Simulation summary

crystal & space group & system & theory & result & lab value \\
\hline
MgFe(CO$_{3}$)$_{2}$ & R$\bar{3}$ & - & r2SCAN+U & calculated density 3.49 g/cm^3; energy above the convex hull of competing phases -1 meV atom⁻¹ & MgFe(CO3)2 (pistomesite, R-3c): density = 3.42 g/cm³ (single crystal) \\
InAl$_{2}$P$_{3}$ & Cc & (101)-oriented surface & r²SCAN & surface energy per unit area 0.93 J/m² & - \\